Task: estimate the r2SCAN meta-GGA result for BLiN4Si2 (space group Pc).
Answer: net magnetic moment μ 0.00 μB per atom

Task: estimate the r2SCAN meta-GGA result for CuF5Mn (space group P-1).
Answer: net magnetic moment μ 0.43 μB per atom